Task: estimate the rigid-ion Morse (force field) result for MgZnO2 in I41/amd (-1.6% uniaxial strain along [001]).
Answer: V/N 9.2 A^3/atom

Task: estimate the r2SCAN+D3(BJ)-ATM result for TlInSe2O6F2 in Pm.
Answer: reciprocal of the direction-averaged inverse hole effective mass 1.386 m_0 and highest phonon frequency at q = 0 for the cell used in the calculation 850.7 cm-1

Task: estimate the r2SCAN+SOC result for SrCa3Zn2 in P4mm.
Answer: formation energy per atom -0.15 eV per atom

Task: estimate the MACE-MPA-0 (machine-learned potential) result for Mn$_{2}$CoAl in F$\bar{4}$3m, No. 216 (uniaxial strain ε = -1% along [001]).
Answer: lowest ω$_{opt}$(Γ) (< 0 if imaginary) 165.4 cm-1

Q: What does SevenNet-l3i5 (machine-learned potential) give for K5InO4 in P2/m (remark: doubtful: it relaxed to a cell whose proportions differ from the given one's by over 8%)?
A: The lowest ω$_{opt}$(Γ) (< 0 if imaginary) is -78.31 cm-1.

Q: What does HSE06+D3(BJ) give for BiSbAlS4Cl in Cm?
A: The calculated minimum direct energy gap is 2.171 eV, the reciprocal of the direction-averaged inverse hole effective mass is 0.647 m_0, the modulus of rigidity (Hill average) is 29.68 GPa, the Hill Young's modulus E$_{H}$ is 72.25 GPa, the Poisson's ratio from the Hill-averaged bulk and shear moduli is 0.217 and the longitudinal wave speed c$_{L}$ in a polycrystal is 3.969 km/s.

Q: What does vdW-DF-cx give for RbCN in Pmmn, No. 59?
A: The calculated minimum direct energy gap is 5.388 eV.

Task: estimate the GGA-PBEsol result for MgHfZn$_{2}$ in Fm$\bar{3}$m, No. 225.
Answer: bulk modulus B 93 GPa

Q: What does GGA-PBEsol give for Ag$_{2}$ThAu$_{2}$Se$_{4}$ in C2/m, No. 12?
A: The bulk modulus B is 64 GPa.

Q: What does HSE06 hybrid DFT give for Mn4GaAl in Cmmm?
A: The average DOS within approximately ±0.2 eV of the Fermi level is 0.555 states/eV per atom.

Task: estimate the DFT-LDA result for Rb$_{2}$PdClF$_{2}$Br in Amm2, No. 38 (remark: doubtful: it includes the strain energy of another functional's geometry).
Answer: formation energy per atom -1.86 eV per atom

Task: estimate the r2SCAN meta-GGA result for ZnAl$_{6}$SiN$_{8}$ in P$\bar{4}$2m, No. 111 (keeping the ZnGa$_{6}$SiN$_{8}$ lattice).
Answer: calculated minimum direct energy gap 3.308 eV

Task: estimate the HISS result for BaCa$_{3}$Zn$_{2}$ in P4mm, No. 99.
Answer: calculated VBM–CBM gap 0.00 eV

Task: estimate the vdW-DF2 result for Ba$_{3}$HfZrTiO$_{9}$ in P3m1, No. 156 (biaxially strained by +1% in the (0001) plane).
Answer: calculated minimum direct energy gap 2.543 eV

Q: What does r2SCAN meta-GGA give for Cs$_{2}$RuClBr$_{5}$ in I4mm, No. 107 (remark: without LO-TO splitting)?
A: The top zone-centre optical mode is 298 cm-1.

Q: What does r2SCAN+rVV10 give for Sr3PbO4 in Amm2?
A: The m$_{e}$* is 0.89 m_0.